Relaxed structures from a DFT study of interstitial Si at the C core of the basal 90° Shockley partial in SiC (P63mc)

They can include metastable forms and reference structures, such as a clean host or a free molecule. Learned potentials proposed many of the starting structures, and made any amorphous part.

The defect in the dipole's cell (C448Si449), relaxed in r2SCAN:
897
Lattice="19.5304 -20.1947 -1.4829 17.7455 20.1947 1.5496 0 0 12.3107" pbc="T T T"
C 19.092 -17.971 -0.019
Si 20.89 -17.348 -0.011
C 20.981 -15.453 0.004
C 15.689 -15.421 -0.01
Si 17.463 -14.799 -0.001
Si 22.775 -14.831 0.012
C 17.501 -12.905 0.016
C 22.816 -12.925 0.029
Si 15.739 -12.271 0.015
Si 21.044 -12.288 0.025
Si 26.392 -12.325 0.045
C 10.431 -10.404 0.021
C 15.739 -10.391 0.029
C 21.056 -10.393 0.039
C 26.402 -10.405 0.05
Si 13.967 -9.77 0.029
Si 19.277 -9.76 0.037
Si 24.623 -9.754 0.048
C 8.649 -7.936 0.011
C 13.946 -7.891 0.043
C 29.972 -7.83 0.048
Si 10.417 -7.329 0.03
C 10.402 -5.464 0.048
C 31.807 -5.319 0.028
Si 6.903 -4.87 -0.003
Si 28.18 -4.578 0.033
C 6.939 -3.016 -0.022
C 33.723 -2.813 0.001
C 28.17 -2.603 -0.001
Si 5.251 -2.271 -0.043
Si 31.958 -2.15 -0.019
C 19.257 -7.864 0.052
C 24.619 -7.836 0.06
Si 15.704 -7.255 0.05
Si 21.029 -7.233 0.058
Si 26.402 -7.182 0.062
C 15.656 -5.373 0.069
C 20.978 -5.341 0.076
C 26.387 -5.26 0.075
Si 12.14 -4.797 0.06
Si 17.406 -4.727 0.073
Si 22.747 -4.695 0.085
C 12.078 -2.898 0.082
C 17.301 -2.835 0.092
C 22.636 -2.801 0.113
Si 15.511 -2.216 0.095
Si 20.812 -2.187 0.103
Si 26.233 -2.076 0.125
C 15.323 -0.329 0.125
C 20.602 -0.303 0.121
Si 13.509 0.29 0.147
Si 18.802 0.324 0.105
Si 10.302 -2.399 0.168
Si 24.062 0.371 0.183
C 25.853 -0.22 0.293
C 9.38 -0.527 0.72
C 7.988 -0.603 1.336
C 29.617 -0.194 1.303
Si 31.405 0.388 1.428
Si 18.237 -17.332 1.521
C 18.326 -15.439 1.537
Si 14.834 -14.771 1.531
Si 20.109 -14.812 1.545
Si 13.094 -12.263 1.55
Si 7.763 -7.35 1.549
C 7.765 -5.497 1.543
C 4.384 -2.893 1.502
C 30.993 -2.76 1.532
Si 7.785 -2.44 1.526
Si 2.663 -2.221 1.492
Si 34.652 -2.186 1.536
Si 29.207 -2.051 1.499
C 2.83 -0.324 1.476
C 34.859 -0.292 1.5
Si 4.619 0.291 1.472
Si 36.658 0.332 1.521
C 4.903 2.179 1.478
C 31.584 2.278 1.501
Si 6.754 2.768 1.486
Si 33.357 2.885 1.518
Si 28.171 3.027 1.523
C 6.814 4.672 1.51
C 28.184 4.875 1.539
Si 8.629 5.267 1.544
Si 29.952 5.458 1.539
C 8.64 7.205 1.543
C 12.208 9.774 1.543
Si 10.43 10.433 1.538
Si 15.778 10.408 1.547
C 15.795 12.309 1.531
C 21.092 12.279 1.541
Si 17.578 12.93 1.532
Si 22.861 12.882 1.546
Si 12.239 12.972 1.526
C 17.631 14.822 1.516
C 22.883 14.752 1.532
Si 19.418 15.448 1.517
Si 14.09 15.484 1.508
C 19.527 17.345 1.495
Si 17.785 17.993 1.488
C 23.651 -15.47 1.553
C 14.859 -12.888 1.55
C 20.153 -12.913 1.561
C 25.49 -12.949 1.581
Si 18.385 -12.282 1.558
Si 23.714 -12.299 1.573
C 13.089 -10.395 1.563
C 18.392 -10.393 1.572
C 23.728 -10.393 1.583
Si 11.315 -9.792 1.56
Si 16.618 -9.762 1.571
Si 21.946 -9.757 1.581
Si 27.293 -9.754 1.591
C 11.3 -7.926 1.568
C 16.594 -7.872 1.586
C 21.934 -7.853 1.595
C 27.297 -7.824 1.597
Si 13.055 -7.284 1.58
Si 18.359 -7.242 1.592
Si 23.712 -7.213 1.601
Si 29.079 -7.175 1.586
C 13.017 -5.407 1.598
C 18.306 -5.355 1.609
C 23.673 -5.314 1.618
C 29.091 -5.239 1.574
Si 9.525 -4.907 1.604
Si 14.756 -4.745 1.605
Si 20.066 -4.715 1.617
Si 30.92 -4.662 1.564
Si 25.452 -4.648 1.624
C 14.653 -2.851 1.623
C 19.953 -2.821 1.638
Si 12.863 -2.25 1.639
Si 18.148 -2.2 1.632
C 17.958 -0.314 1.646
Si 16.151 0.313 1.65
C 10.515 2.085 1.616
C 15.964 2.205 1.617
C 21.267 2.231 1.628
C 26.437 2.394 1.632
Si 12.315 2.768 1.606
Si 17.724 2.841 1.615
Si 23.002 2.88 1.634
C 12.245 4.669 1.577
C 17.631 4.729 1.594
C 22.933 4.765 1.603
Si 14.031 5.332 1.581
Si 19.394 5.368 1.596
Si 24.673 5.437 1.591
C 13.998 7.239 1.565
C 19.348 7.26 1.577
C 24.65 7.307 1.575
C 29.958 7.328 1.558
Si 12.208 7.86 1.557
Si 17.567 7.881 1.571
Si 22.876 7.899 1.576
Si 28.184 7.931 1.561
C 17.553 9.771 1.554
C 22.859 9.771 1.563
Si 21.088 10.396 1.557
Si 26.401 10.392 1.566
C 9.507 -3.072 1.668
C 25.361 -2.748 1.66
Si 23.502 -2.157 1.657
C 12.534 -0.375 1.663
C 23.238 -0.278 1.708
Si 21.443 0.34 1.663
Si 10.623 0.199 1.851
Si 26.632 0.548 1.874
Si 28.833 0.553 2.806
Si 7.35 0.192 2.89
Si 5.279 -2.267 3.033
C 5.511 -0.369 2.969
C 32.225 -0.262 2.982
Si 2.012 0.32 3.013
Si 34.021 0.351 3.032
C 7.655 2.094 3.011
C 2.219 2.212 3.014
C 29.011 2.4 3.041
Si 4.036 2.829 3.019
Si 30.768 2.948 3.047
Si 5.928 5.33 3.05
C 16.875 17.361 3.032
C 19.089 -17.968 3.062
Si 20.888 -17.343 3.07
C 15.688 -15.421 3.068
C 20.979 -15.449 3.084
Si 17.462 -14.799 3.077
Si 22.774 -14.827 3.093
C 17.5 -12.905 3.094
C 22.816 -12.922 3.108
Si 15.738 -12.271 3.092
Si 21.043 -12.287 3.104
Si 26.391 -12.32 3.125
C 10.433 -10.406 3.098
C 15.738 -10.391 3.106
C 21.055 -10.392 3.117
C 26.402 -10.402 3.128
Si 13.965 -9.77 3.105
Si 19.276 -9.76 3.115
Si 24.622 -9.752 3.126
C 8.648 -7.948 3.09
C 13.943 -7.89 3.117
C 19.257 -7.864 3.128
C 24.619 -7.835 3.137
C 29.972 -7.829 3.125
Si 10.419 -7.348 3.112
Si 15.701 -7.254 3.125
Si 21.029 -7.233 3.135
Si 26.402 -7.182 3.139
C 10.408 -5.5 3.132
C 15.65 -5.369 3.141
C 31.806 -5.319 3.106
Si 6.908 -4.874 3.079
Si 12.134 -4.806 3.143
Si 17.401 -4.725 3.148
Si 28.18 -4.578 3.111
C 6.952 -3.016 3.064
C 33.722 -2.813 3.079
C 28.171 -2.603 3.076
Si 31.957 -2.15 3.059
C 13.258 2.171 3.149
C 34.198 2.241 3.057
Si 9.535 2.681 3.123
Si 15.037 2.819 3.146
C 9.528 4.616 3.102
C 14.948 4.71 3.125
C 20.291 4.741 3.139
C 25.554 4.838 3.131
C 30.814 4.822 3.073
Si 11.324 5.29 3.111
Si 16.722 5.355 3.127
Si 22.043 5.386 3.137
Si 27.308 5.474 3.089
C 11.315 7.214 3.096
C 16.679 7.253 3.111
C 22.004 7.271 3.118
C 27.301 7.335 3.098
Si 9.533 7.857 3.083
Si 14.891 7.872 3.103
Si 20.227 7.884 3.114
Si 25.526 7.92 3.11
C 9.539 9.782 3.076
C 14.884 9.771 3.087
C 20.209 9.766 3.098
C 25.515 9.781 3.106
Si 13.106 10.414 3.08
Si 18.438 10.402 3.091
Si 23.739 10.387 3.101
C 13.123 12.326 3.067
C 18.45 12.296 3.074
C 23.735 12.259 3.089
Si 14.915 12.943 3.067
Si 20.224 12.913 3.077
C 14.965 14.839 3.051
C 20.268 14.8 3.063
Si 22.044 15.409 3.069
Si 16.765 15.463 3.052
C 20.979 -5.341 3.152
C 26.387 -5.26 3.152
Si 22.748 -4.695 3.162
C 12.067 -2.918 3.172
C 17.289 -2.832 3.164
C 22.637 -2.801 3.19
Si 10.292 -2.392 3.229
Si 15.491 -2.214 3.164
Si 20.814 -2.187 3.178
Si 26.234 -2.076 3.202
C 15.263 -0.329 3.172
C 20.607 -0.302 3.195
Si 13.416 0.28 3.197
Si 18.808 0.326 3.176
C 18.629 2.218 3.156
C 23.879 2.262 3.179
Si 20.377 2.855 3.161
Si 25.579 2.975 3.168
Si 24.064 0.371 3.26
C 25.855 -0.22 3.37
C 9.855 -0.564 3.527
C 8.26 -0.563 4.262
C 29.616 -0.194 4.38
C 2.882 -0.321 4.539
Si 4.703 0.29 4.519
Si 31.403 0.388 4.506
C 4.92 2.182 4.55
Si 18.235 -17.33 4.599
C 23.655 -15.472 4.629
C 18.325 -15.438 4.615
Si 14.834 -14.772 4.609
Si 20.108 -14.81 4.623
C 14.859 -12.889 4.628
C 20.152 -12.912 4.639
Si 13.095 -12.265 4.627
Si 18.385 -12.281 4.636
C 13.091 -10.398 4.641
C 18.391 -10.392 4.65
Si 11.317 -9.798 4.641
Si 16.617 -9.761 4.648
Si 7.765 -7.353 4.627
C 7.774 -5.501 4.619
Si 30.92 -4.662 4.642
C 4.4 -2.885 4.575
C 30.992 -2.76 4.61
Si 7.865 -2.397 4.559
Si 2.679 -2.217 4.566
Si 34.65 -2.185 4.615
Si 29.206 -2.051 4.577
C 34.854 -0.291 4.581
Si 36.651 0.334 4.604
C 31.583 2.278 4.579
Si 6.768 2.765 4.556
Si 33.356 2.885 4.596
Si 28.171 3.026 4.601
C 6.819 4.673 4.587
C 28.184 4.875 4.617
Si 8.629 5.283 4.628
Si 29.952 5.458 4.617
C 8.639 7.215 4.623
C 13.999 7.24 4.643
C 29.958 7.327 4.635
Si 12.209 7.862 4.634
Si 17.566 7.881 4.647
Si 28.185 7.93 4.638
C 12.209 9.775 4.621
C 17.552 9.771 4.632
C 22.859 9.768 4.642
Si 10.431 10.434 4.615
Si 15.777 10.407 4.624
Si 21.088 10.395 4.635
Si 26.4 10.385 4.645
C 15.795 12.308 4.609
C 21.092 12.278 4.62
Si 17.577 12.929 4.61
Si 22.862 12.879 4.625
Si 12.239 12.972 4.604
C 22.886 14.749 4.612
C 17.628 14.821 4.595
Si 19.415 15.446 4.599
Si 14.09 15.484 4.586
C 19.52 17.342 4.583
Si 17.78 17.993 4.572
C 17.96 19.889 4.553
C 25.491 -12.951 4.659
Si 23.715 -12.299 4.651
C 23.729 -10.393 4.661
Si 21.946 -9.757 4.659
Si 27.293 -9.752 4.669
C 11.304 -7.936 4.65
C 16.593 -7.872 4.661
C 21.934 -7.853 4.672
C 27.297 -7.823 4.675
Si 13.057 -7.289 4.659
Si 18.359 -7.242 4.668
Si 23.712 -7.213 4.679
Si 29.079 -7.174 4.664
C 13.022 -5.415 4.676
C 18.305 -5.355 4.683
C 23.673 -5.314 4.696
C 29.091 -5.239 4.652
Si 9.536 -4.917 4.677
Si 14.759 -4.747 4.683
Si 20.066 -4.715 4.692
Si 25.452 -4.648 4.701
C 9.542 -3.09 4.734
C 14.661 -2.854 4.701
C 19.953 -2.821 4.711
C 25.362 -2.748 4.738
Si 12.874 -2.254 4.716
Si 18.148 -2.2 4.701
Si 23.503 -2.157 4.733
C 17.955 -0.314 4.704
Si 16.145 0.312 4.696
Si 21.447 0.34 4.738
C 10.521 2.09 4.691
C 15.964 2.205 4.683
C 21.268 2.231 4.705
C 26.437 2.394 4.71
Si 12.32 2.771 4.682
Si 17.724 2.841 4.687
Si 23.002 2.88 4.711
C 12.249 4.673 4.655
C 17.631 4.729 4.67
C 22.934 4.765 4.68
Si 14.033 5.333 4.658
Si 19.394 5.368 4.672
Si 24.674 5.437 4.669
C 19.348 7.26 4.655
C 24.651 7.307 4.653
Si 22.876 7.897 4.654
C 12.596 -0.37 4.768
C 23.241 -0.278 4.784
Si 10.709 0.193 4.925
Si 26.631 0.548 4.953
Si 7.496 0.201 5.906
Si 28.832 0.553 5.884
C 5.602 -0.363 6.011
C 19.091 -17.968 6.136
Si 20.89 -17.344 6.143
C 15.688 -15.42 6.146
Si 6.928 -4.85 6.143
C 6.998 -2.978 6.111
Si 5.315 -2.255 6.092
Si 31.956 -2.149 6.137
C 32.223 -0.262 6.06
Si 2.037 0.321 6.075
Si 34.017 0.351 6.111
C 7.694 2.101 6.077
C 2.227 2.214 6.088
C 34.196 2.242 6.135
C 29.01 2.4 6.119
Si 4.047 2.826 6.091
Si 30.767 2.948 6.125
Si 5.932 5.325 6.128
C 13.123 12.327 6.145
Si 14.914 12.943 6.144
C 14.964 14.839 6.129
C 20.273 14.802 6.141
Si 22.051 15.416 6.145
Si 16.763 15.463 6.13
C 16.871 17.36 6.112
C 20.98 -15.45 6.16
Si 17.462 -14.798 6.155
Si 22.775 -14.829 6.169
C 17.5 -12.905 6.172
C 22.816 -12.924 6.185
Si 15.739 -12.271 6.17
Si 21.044 -12.288 6.182
Si 26.392 -12.32 6.202
C 10.434 -10.407 6.178
C 15.739 -10.392 6.184
C 21.056 -10.392 6.194
C 26.402 -10.402 6.206
Si 13.967 -9.772 6.183
Si 19.276 -9.76 6.192
Si 24.623 -9.752 6.204
C 8.651 -7.948 6.169
C 13.946 -7.894 6.195
C 19.256 -7.864 6.205
C 24.619 -7.835 6.215
C 29.972 -7.829 6.204
Si 10.423 -7.349 6.191
Si 15.703 -7.256 6.202
Si 21.029 -7.233 6.212
Si 26.402 -7.182 6.217
C 10.415 -5.502 6.211
C 15.656 -5.373 6.216
C 20.979 -5.341 6.228
C 26.387 -5.26 6.23
C 31.806 -5.319 6.184
Si 12.145 -4.811 6.22
Si 17.406 -4.728 6.224
Si 22.748 -4.695 6.239
Si 28.18 -4.578 6.188
C 17.304 -2.836 6.238
C 33.72 -2.813 6.158
C 28.17 -2.603 6.154
Si 15.514 -2.216 6.234
C 15.327 -0.33 6.235
Si 13.515 0.286 6.248
Si 18.811 0.325 6.242
C 13.284 2.179 6.216
C 18.63 2.217 6.229
Si 9.566 2.696 6.191
Si 15.051 2.826 6.217
Si 20.377 2.855 6.237
Si 25.579 2.975 6.246
C 9.537 4.629 6.178
C 14.956 4.717 6.201
C 20.291 4.741 6.215
C 25.554 4.838 6.209
C 30.814 4.822 6.151
Si 11.332 5.299 6.187
Si 16.727 5.358 6.204
Si 22.044 5.385 6.215
Si 27.308 5.473 6.167
C 11.317 7.221 6.174
C 16.682 7.255 6.188
C 22.005 7.271 6.196
C 27.302 7.334 6.176
Si 9.535 7.862 6.162
Si 14.893 7.875 6.179
Si 20.228 7.885 6.191
Si 25.526 7.918 6.189
C 9.539 9.785 6.155
C 14.885 9.773 6.165
C 20.21 9.767 6.177
C 25.515 9.778 6.185
Si 13.106 10.415 6.158
Si 18.439 10.403 6.168
Si 23.739 10.387 6.18
C 18.452 12.298 6.152
C 23.737 12.258 6.167
Si 20.227 12.915 6.155
C 12.093 -2.927 6.25
C 22.637 -2.801 6.266
Si 10.325 -2.396 6.28
Si 20.814 -2.188 6.253
Si 26.233 -2.076 6.28
C 20.608 -0.303 6.267
Si 24.062 0.371 6.339
C 23.878 2.262 6.257
C 25.853 -0.22 6.449
C 9.936 -0.566 6.532
C 8.309 -0.554 7.348
C 29.615 -0.194 7.459
C 4.41 -2.879 7.632
Si 7.896 -2.382 7.626
Si 2.688 -2.215 7.631
C 2.901 -0.32 7.598
Si 4.737 0.288 7.568
Si 31.402 0.389 7.584
C 4.936 2.179 7.619
Si 6.791 2.746 7.63
Si 17.785 17.995 7.646
C 17.975 19.891 7.623
Si 18.237 -17.331 7.675
C 23.656 -15.477 7.703
C 18.326 -15.439 7.692
Si 14.834 -14.771 7.687
Si 20.109 -14.812 7.7
C 25.492 -12.955 7.735
C 14.859 -12.888 7.706
C 20.152 -12.913 7.717
Si 13.095 -12.264 7.705
Si 18.385 -12.281 7.714
Si 23.716 -12.301 7.728
C 13.091 -10.396 7.719
C 18.392 -10.393 7.728
C 23.729 -10.395 7.739
Si 11.316 -9.794 7.721
Si 16.618 -9.762 7.726
Si 21.947 -9.758 7.737
Si 27.294 -9.753 7.747
C 11.305 -7.93 7.733
C 16.595 -7.873 7.739
C 21.933 -7.854 7.75
Si 7.768 -7.343 7.701
Si 13.061 -7.291 7.737
Si 18.36 -7.244 7.746
Si 29.079 -7.174 7.742
C 7.782 -5.487 7.691
C 29.091 -5.239 7.73
Si 30.919 -4.661 7.72
C 30.991 -2.76 7.688
Si 34.651 -2.185 7.691
Si 29.205 -2.051 7.655
C 34.858 -0.291 7.654
Si 36.656 0.334 7.673
C 10.567 2.098 7.735
C 31.583 2.278 7.657
Si 12.347 2.786 7.746
Si 33.355 2.886 7.675
Si 28.171 3.026 7.679
C 6.828 4.662 7.664
C 12.263 4.684 7.731
C 17.635 4.731 7.747
C 28.184 4.875 7.695
Si 8.634 5.284 7.703
Si 14.043 5.341 7.735
Si 19.397 5.369 7.75
Si 24.673 5.436 7.747
Si 29.952 5.458 7.695
C 8.64 7.216 7.7
C 14.004 7.246 7.721
C 19.35 7.261 7.732
C 24.651 7.307 7.732
C 29.959 7.327 7.713
Si 12.212 7.866 7.711
Si 17.569 7.883 7.725
Si 22.876 7.898 7.733
Si 28.185 7.93 7.717
C 12.21 9.778 7.699
C 17.553 9.773 7.709
C 22.859 9.769 7.721
Si 10.431 10.435 7.694
Si 15.778 10.409 7.701
Si 21.091 10.398 7.713
Si 26.401 10.385 7.724
C 15.796 12.309 7.686
C 21.097 12.283 7.697
Si 17.578 12.93 7.688
Si 22.869 12.887 7.701
Si 12.239 12.972 7.682
C 17.631 14.822 7.672
C 22.901 14.762 7.687
Si 19.418 15.449 7.674
Si 14.089 15.484 7.664
C 19.525 17.344 7.654
C 27.297 -7.824 7.753
Si 23.712 -7.213 7.756
C 13.032 -5.42 7.752
C 18.308 -5.357 7.761
C 23.672 -5.314 7.773
Si 9.547 -4.903 7.75
Si 14.77 -4.752 7.759
Si 20.068 -4.716 7.77
Si 25.451 -4.648 7.779
C 9.568 -3.077 7.796
C 14.691 -2.861 7.774
C 19.959 -2.823 7.789
C 25.36 -2.748 7.815
Si 12.918 -2.254 7.78
Si 18.158 -2.203 7.778
Si 23.501 -2.158 7.811
C 12.733 -0.363 7.787
C 17.983 -0.316 7.778
Si 16.192 0.312 7.761
Si 21.44 0.339 7.816
C 15.975 2.206 7.759
C 21.265 2.231 7.783
C 26.436 2.394 7.788
Si 17.731 2.843 7.764
Si 23 2.879 7.789
C 22.933 4.764 7.758
C 23.236 -0.279 7.862
Si 10.885 0.199 7.869
Si 26.63 0.548 8.031
Si 7.502 0.185 9.039
Si 28.831 0.553 8.963
C 5.575 -0.362 9.08
C 32.225 -0.262 9.137
Si 2.036 0.319 9.136
C 19.093 -17.97 9.212
Si 20.892 -17.348 9.218
C 20.981 -15.453 9.236
C 15.688 -15.421 9.224
Si 17.462 -14.799 9.233
Si 22.776 -14.833 9.244
C 17.501 -12.905 9.25
Si 15.739 -12.271 9.248
C 8.652 -7.936 9.246
Si 6.924 -4.846 9.209
C 6.986 -2.975 9.163
C 33.722 -2.813 9.234
C 28.17 -2.603 9.232
Si 5.3 -2.248 9.156
Si 31.957 -2.149 9.215
Si 34.02 0.351 9.187
C 7.716 2.085 9.171
C 2.228 2.211 9.159
C 34.198 2.241 9.212
C 29.01 2.4 9.197
Si 9.595 2.689 9.238
Si 4.049 2.819 9.159
Si 30.767 2.949 9.203
C 9.545 4.625 9.246
C 30.814 4.822 9.229
Si 5.934 5.319 9.201
Si 27.307 5.474 9.245
C 11.319 7.223 9.25
Si 9.535 7.86 9.24
C 9.539 9.784 9.233
C 14.886 9.776 9.242
Si 13.106 10.416 9.236
Si 18.44 10.405 9.246
C 13.123 12.327 9.223
C 18.454 12.299 9.23
C 23.741 12.264 9.244
Si 14.915 12.943 9.222
Si 20.23 12.918 9.232
C 14.965 14.839 9.206
C 20.277 14.805 9.215
Si 22.056 15.422 9.215
Si 16.765 15.463 9.206
C 16.873 17.36 9.186
C 22.816 -12.926 9.262
Si 21.044 -12.289 9.259
Si 26.393 -12.325 9.278
C 10.432 -10.404 9.256
C 15.739 -10.391 9.262
C 21.056 -10.393 9.272
C 26.403 -10.405 9.283
Si 13.967 -9.771 9.262
Si 19.277 -9.761 9.27
Si 24.623 -9.754 9.281
C 13.947 -7.892 9.276
C 19.256 -7.864 9.284
C 24.619 -7.836 9.293
C 29.972 -7.829 9.281
Si 10.422 -7.333 9.273
Si 15.705 -7.257 9.281
Si 21.029 -7.233 9.291
Si 26.402 -7.182 9.295
C 10.418 -5.475 9.295
C 15.66 -5.375 9.296
C 20.978 -5.341 9.308
C 26.386 -5.26 9.308
C 31.806 -5.319 9.261
Si 12.161 -4.809 9.294
Si 17.411 -4.73 9.303
Si 22.747 -4.695 9.318
Si 28.18 -4.578 9.266
C 12.13 -2.94 9.32
C 17.315 -2.84 9.318
C 22.636 -2.801 9.345
Si 10.388 -2.343 9.296
Si 15.532 -2.223 9.312
Si 20.813 -2.188 9.334
C 15.392 -0.336 9.301
Si 13.622 0.288 9.285
Si 18.805 0.323 9.331
C 13.3 2.182 9.294
C 18.627 2.216 9.312
C 23.877 2.262 9.335
Si 15.066 2.833 9.296
Si 20.376 2.854 9.317
Si 25.578 2.975 9.324
C 14.963 4.722 9.279
C 20.291 4.74 9.294
C 25.554 4.837 9.287
Si 11.337 5.304 9.259
Si 16.733 5.361 9.281
Si 22.043 5.385 9.293
C 16.684 7.258 9.266
C 22.005 7.271 9.275
C 27.301 7.335 9.254
Si 14.897 7.88 9.257
Si 20.228 7.886 9.269
Si 25.526 7.92 9.268
C 20.21 9.769 9.254
C 25.515 9.781 9.264
Si 23.741 10.391 9.257
Si 26.232 -2.076 9.358
C 10.301 -0.522 9.373
C 20.604 -0.304 9.351
Si 24.06 0.37 9.417
C 25.851 -0.22 9.526
C 29.616 -0.194 10.536
Si 4.682 0.281 10.641
Si 11.278 0.34 10.649
C 4.405 -2.881 10.71
Si 7.752 -2.419 10.739
Si 2.679 -2.218 10.706
Si 29.206 -2.051 10.733
C 7.798 -0.564 10.698
C 2.868 -0.324 10.668
C 34.86 -0.292 10.731
Si 36.66 0.333 10.748
Si 31.404 0.388 10.662
C 4.923 2.17 10.695
C 31.584 2.278 10.734
Si 6.776 2.744 10.707
C 6.824 4.658 10.739
C 17.632 14.822 10.748
Si 19.42 15.449 10.748
Si 14.09 15.484 10.741
C 19.529 17.344 10.723
Si 17.788 17.994 10.719
C 17.975 19.89 10.691
Si 18.238 -17.332 10.753
C 23.655 -15.478 10.781
C 18.327 -15.44 10.769
Si 14.834 -14.771 10.765
Si 20.11 -14.814 10.777
C 25.491 -12.955 10.811
C 14.859 -12.888 10.783
C 20.153 -12.914 10.794
Si 13.094 -12.263 10.783
Si 18.385 -12.282 10.792
Si 23.715 -12.301 10.805
C 13.09 -10.395 10.797
C 18.392 -10.393 10.806
C 23.729 -10.395 10.816
Si 11.316 -9.792 10.797
Si 16.618 -9.762 10.805
Si 21.947 -9.758 10.814
Si 27.294 -9.754 10.824
C 11.305 -7.926 10.808
C 16.595 -7.873 10.819
C 21.933 -7.854 10.828
C 27.297 -7.824 10.83
Si 7.771 -7.33 10.779
Si 13.061 -7.287 10.818
Si 18.36 -7.243 10.825
Si 23.712 -7.214 10.834
Si 29.079 -7.175 10.819
C 7.779 -5.463 10.77
C 13.031 -5.412 10.837
C 18.307 -5.356 10.842
C 29.091 -5.239 10.807
Si 9.539 -4.855 10.82
Si 14.775 -4.753 10.84
Si 30.92 -4.662 10.797
C 9.524 -2.961 10.849
C 30.992 -2.76 10.766
Si 34.653 -2.186 10.767
C 10.605 2.148 10.79
C 15.966 2.204 10.847
Si 12.377 2.835 10.827
Si 17.726 2.84 10.848
Si 33.356 2.885 10.752
Si 28.17 3.027 10.757
C 12.274 4.709 10.809
C 17.633 4.729 10.827
C 22.933 4.764 10.836
C 28.184 4.875 10.773
Si 8.635 5.267 10.777
Si 14.052 5.353 10.814
Si 19.395 5.368 10.829
Si 24.673 5.437 10.825
Si 29.952 5.458 10.773
C 8.642 7.206 10.778
C 14.007 7.252 10.798
C 19.349 7.26 10.81
C 24.65 7.307 10.809
C 29.958 7.328 10.791
Si 12.211 7.863 10.79
Si 17.568 7.883 10.804
Si 22.876 7.9 10.811
Si 28.185 7.931 10.795
C 12.209 9.776 10.777
C 17.553 9.773 10.787
C 22.86 9.772 10.798
Si 10.431 10.434 10.771
Si 15.778 10.409 10.78
Si 21.091 10.399 10.791
Si 26.401 10.393 10.802
C 15.796 12.31 10.764
C 21.098 12.285 10.775
Si 17.579 12.931 10.765
Si 22.869 12.891 10.777
Si 12.239 12.972 10.76
C 22.9 14.766 10.761
C 23.672 -5.314 10.851
Si 20.067 -4.716 10.85
Si 25.451 -4.648 10.857
C 14.699 -2.866 10.858
C 19.956 -2.822 10.871
C 25.36 -2.748 10.894
Si 12.932 -2.263 10.854
Si 18.153 -2.203 10.864
Si 23.5 -2.158 10.89
C 12.925 -0.376 10.859
C 17.964 -0.316 10.875
C 23.236 -0.279 10.941
Si 16.162 0.31 10.873
Si 21.44 0.339 10.897
C 21.265 2.231 10.862
C 26.436 2.394 10.865
Si 23 2.879 10.867
Si 26.63 0.548 11.108
Si 9.475 -0.489 11.25
Si 28.832 0.553 12.04
C 5.367 -0.371 12.235
C 32.227 -0.262 12.214
Si 7.127 0.198 12.224
Si 2.029 0.315 12.225
C 2.225 2.207 12.239
Si 4.042 2.817 12.241
Si 34.022 0.35 12.264
C 7.632 2.072 12.261
C 34.199 2.241 12.289
C 29.011 2.4 12.275
Si 9.558 2.632 12.338
Si 30.768 2.949 12.28
C 9.534 4.591 12.325
C 30.814 4.823 12.307
Si 5.931 5.321 12.277
Si 11.327 5.29 12.343
Si 27.307 5.474 12.322
C 11.314 7.214 12.329
C 16.682 7.255 12.344
C 27.3 7.335 12.331
Si 9.533 7.856 12.317
Si 14.894 7.877 12.338
Si 20.227 7.885 12.347
Si 25.526 7.921 12.344
C 9.539 9.781 12.31
C 14.885 9.774 12.322
C 20.209 9.768 12.331
C 25.515 9.783 12.34
Si 13.106 10.415 12.314
Si 18.439 10.404 12.324
Si 23.742 10.394 12.334
C 13.124 12.326 12.301
C 18.452 12.298 12.307
C 23.743 12.271 12.321
Si 14.915 12.943 12.3
Si 20.227 12.917 12.309
C 14.966 14.839 12.283
C 20.274 14.804 12.292
Si 22.052 15.418 12.292
Si 16.766 15.463 12.283
C 16.876 17.361 12.262
C 13.273 2.18 12.389
C 18.626 2.217 12.392
C 23.878 2.262 12.412
Si 15.05 2.824 12.384
Si 20.375 2.854 12.396
Si 25.578 2.975 12.401
C 14.955 4.716 12.359
C 20.29 4.74 12.372
C 25.554 4.838 12.365
Si 16.728 5.357 12.362
Si 22.043 5.385 12.371
C 22.004 7.271 12.351
C 17.971 19.889 13.773
